When the etch step (*Ge)3GeF + H2O(g) → (*Ge)3Ge(OH) + HF(g) (H2O replacing F) on Ge(111) with one F bonded to every outermost Ge atom (A = 1.25 nm² per surface cell) is calculated with transition-state theory on ωB97M-V//r2SCAN+rVV10 (remark: r2SCAN+rVV10 missed its lab check on barriers), the log10 of the rate of crossing the barrier in s⁻¹ (from the gas at 1 Torr, per free site, 25 °C) is -1.0, the log10 of the rate of crossing the barrier in s⁻¹ (from the gas at 1 Torr, per free site, 250 °C) is 0.2, the log10 of the rate of crossing the barrier in s⁻¹ (from the gas at 1 Torr, per free site, 600 °C) is 1.0, the log10 of the rate constant of crossing the barrier in s⁻¹ (from the adsorbed state, 25 °C) is 0.3, the log10 of the rate constant of crossing the barrier in s⁻¹ (from the adsorbed state, 250 °C) is 5.2 and the log10 of the rate constant of crossing the barrier in s⁻¹ (from the adsorbed state, 600 °C) is 7.8.
We ran transition-state theory on rev-vdW-DF2//r2SCAN+rVV10 on the etch step (*N)(*O)2Si(NH2) + HCl(g) → (*N)(*O)2SiCl + NH3(g) (HCl replacing NH2) on amorphous Si2N2O surface with 1.7 NH2/nm², 3.4 OH/nm² and 3.4 NH/nm² (site: Si, initial bonds: O 1.63 Å, O 1.64 Å, N 1.71 Å, N 1.72 Å, bond broken: 1.71 Å, cell area: 1.18 nm²) (remark: r2SCAN+rVV10 missed its lab check on barriers; a higher saddle may lie on the way; its edge-sharing tetrahedra may be unusually reactive; one patch of a glass that a learned potential made; one site of one small amorphous model; the saddle covers only a later part of the step; the surface is metastable, as it has a lower form) and found that its log10 of the rate of crossing the barrier in s⁻¹ (from the gas at 1 Torr, per free site, 25 °C) is 2.3, its log10 of the rate of crossing the barrier in s⁻¹ (from the gas at 1 Torr, per free site, 250 °C) is 2.1 and its log10 of the rate of crossing the barrier in s⁻¹ (from the gas at 1 Torr, per free site, 600 °C) is 2.1.